Simulation summary

formula	functional	shortest distance across [Å]	interface dipole [eV]
MoP(10-11) grown on rhombohedral LaAlO3(11-20)	r2SCAN+rVV10	2.06	1.15
WP2(010) grown on BaMg2P2(10-11), coincidence cell 2	r2SCAN+rVV10	2.21	1.58
AuZn(111) grown on InS(010)	r2SCAN+rVV10	2.24	-1.78
Fm-3m Cu(111) on P21/c As2S3(010)	r2SCAN+rVV10	2.22	0.121
MgB2(10-10) grown on Na2HgO2(001), coincidence cell 4	r2SCAN+rVV10	1.29	1.43
LaRh(010) grown on ErAuSn(110)	r2SCAN+rVV10	2.84	-1.31
ZrB2(10-11) grown on TaRuSb(110)	r2SCAN+rVV10	2.29	-0.224
Cu2GeTe3(010) grown on KH(100)	r2SCAN+rVV10	1.76	1.62